- BaIn2TeSe3 in C2, No. 5, biaxial ε∥ = -2%, (100) plane: PBEsol strain energy 4.095 meV/atom, direction-averaged in-plane stress σip (positive for tension) -1.072 GPa
- Ir3In2Al in P4/mmm, No. 123, biaxial ε∥ = +3.6%, (001) plane: PET-OMat-S (machine-learned potential) strain energy 23.46 meV/atom, direction-averaged in-plane stress σip (positive for tension) 5.557 GPa
- magnesium cyanamide in R-3m, No. 166, biaxial ε∥ = +1%, (11-20) plane: r2SCAN strain energy 1.894 meV/atom, direction-averaged in-plane stress σip (positive for tension) 2.991 GPa
- HgPtCl6 in C2/m, No. 12, uniaxially strained by +1.5% along [001]: r2SCAN+D3(BJ) strain energy 0.473 meV/atom, uniaxial normal stress (compression negative) 0.412 GPa
- ZrSiO4 in I41/amd, +4.5% biaxial strain in the (110) plane, other dimensions held: vdW-DF-C09 strain energy 66.46 meV/atom, direction-averaged in-plane stress σip (positive for tension) 19.58 GPa
- delafossite ScCuO2 in R-3m, -1.2% uniaxial strain along [0001]: r2SCAN strain energy 1.915 meV/atom, uniaxial normal stress (compression negative) -3.833 GPa
- ordered AlP0.5As0.5 in R3m, No. 160, biaxial ε∥ = +0.75%, (0001) plane: GFN1-xTB (tight binding) strain energy 1.081 meV/atom, direction-averaged in-plane stress σip (positive for tension) 1.056 GPa
- Zn2SnSiN4 in I-4, +1% biaxial strain in the (001) plane: MACE-MPA-0 (machine-learned potential) strain energy 1.391 meV/atom, direction-averaged in-plane stress σip (positive for tension) 1.795 GPa
- BaCu2O2 in I41/amd, No. 141, strained +6.75% in shear between [001] and [100]: r2SCAN strain energy 4.412 meV/atom, shear component of the stress tensor 1.291 GPa
- tetragonal scheelite bismuth vanadate in I41/a, No. 88, biaxial ε∥ = +1%, (001) plane: SG4 strain energy 1.512 meV/atom, direction-averaged in-plane stress σip (positive for tension) 2.124 GPa
- germanium dioxide in Pna21, No. 33, uniaxially strained by +0.5% along [100]: r2SCAN+rVV10 strain energy 0.047 meV/atom, uniaxial normal stress (compression negative) 0.207 GPa
- nickel nitride in P6322, No. 182, biaxial ε∥ = +1.2%, (10-10) plane: PET-OMAD-S (machine-learned potential) strain energy 2.472 meV/atom, direction-averaged in-plane stress σip (positive for tension) 3.470 GPa
- ordered In0.5Al0.5P0.75As0.25 in P-4m2, No. 115, uniaxially strained by -1.5% along [110]: PBEsol strain energy 1.085 meV/atom, uniaxial normal stress (compression negative) -0.972 GPa
- yttrium platinum antimonide in F-43m, No. 216, uniaxially strained by -2.25% along [111]: PBEsol strain energy 5.703 meV/atom, uniaxial normal stress (compression negative) -3.335 GPa
- In4GaAs4Sb in I-4m2, +1.5% biaxial strain in the (001) plane: PBEsol strain energy 2.835 meV/atom, direction-averaged in-plane stress σip (positive for tension) 1.055 GPa
- B3 magnesium selenide, +2.4% biaxial strain in (001), no Poisson relaxation: r2SCAN strain energy 9.524 meV/atom, direction-averaged in-plane stress σip (positive for tension) 2.350 GPa
- MgAg2Al2 in C2/m, No. 12, +3.6% biaxial strain in (001), no Poisson relaxation: HSE06 (remark: doubtful) strain energy 27.14 meV/atom
- AlSb in F-43m, +2.25% shear strain between [110] and [001]: PBEsol strain energy 1.719 meV/atom, shear component of the stress tensor 0.837 GPa
- Sc2Te2Se in Cc, +1.5% shear strain between [010] and [001]: PET-OMat-S (machine-learned potential) strain energy 0.655 meV/atom, shear component of the stress tensor 0.484 GPa
- Mg2ZnO3 in P4/nmm, +3% uniaxial strain along [100]: AM05 strain energy 6.719 meV/atom, uniaxial normal stress (compression negative) 7.153 GPa
- AlBNAs in R3m, No. 160, biaxial ε∥ = -1%, (11-20) plane: r2SCAN strain energy 3.205 meV/atom, direction-averaged in-plane stress σip (positive for tension) -4.069 GPa
- Ge2Si in P-3m1, No. 164, biaxial ε∥ = -1.5%, (0001) plane: Tersoff (force field) strain energy 6.098 meV/atom, direction-averaged in-plane stress σip (positive for tension) -3.062 GPa
- Ba2SrCl6 in P-62m, No. 189, strained +4.5% in shear between [1-100] and [0001]: r2SCAN strain energy 3.618 meV/atom, shear component of the stress tensor 0.922 GPa
- rock-salt TiN in Fm-3m, +2% biaxial strain in the (111) plane, other dimensions held: PET-MAD-S 1.6 (machine-learned potential) strain energy 13.10 meV/atom, direction-averaged in-plane stress σip (positive for tension) 10.65 GPa
- Mg2CdZn3Te6 in P3m1, +2.4% biaxial strain in the (0001) plane, other dimensions held: PBEsol strain energy 10.27 meV/atom, direction-averaged in-plane stress σip (positive for tension) 2.123 GPa
- wurtsalt ZnZrN2, biaxial ε∥ = +1.5%, (0001) plane: PET-MAD-S 1.6 (machine-learned potential) strain energy 7.343 meV/atom, direction-averaged in-plane stress σip (positive for tension) 6.268 GPa
- Mg3Pd6Ag2Au in C2/m, No. 12, +1.6% biaxial strain in (001), no Poisson relaxation: EAM (force field) (remark: doubtful: it relaxed to a cell whose proportions differ from the given one's by over 8%) strain energy 6.324 meV/atom, direction-averaged in-plane stress σip (positive for tension) 3.615 GPa
- BeZn4SeTe4 in Imm2, No. 44, biaxial ε∥ = +1.5%, (100) plane: r2SCAN strain energy 3.978 meV/atom, direction-averaged in-plane stress σip (positive for tension) 1.599 GPa
- dolomite-type SrMgC2O6, biaxial ε∥ = -1%, (0001) plane: PBEsol strain energy 1.327 meV/atom, direction-averaged in-plane stress σip (positive for tension) -1.861 GPa
- hexagonal zinc sulfide, +2% biaxial strain in (10-10), no Poisson relaxation: Stillinger-Weber (force field) strain energy 7.589 meV/atom, direction-averaged in-plane stress σip (positive for tension) 2.942 GPa
- C in Fd-3m, +1.5% biaxial strain in the (110) plane: LCBOP (force field) strain energy 9.366 meV/atom, direction-averaged in-plane stress σip (positive for tension) 17.06 GPa
- CsAlSeS in Ama2, No. 40, ε = +1% along [001], all other strain components zero: MS2 strain energy -0.070 meV/atom, uniaxial normal stress (compression negative) 0.155 GPa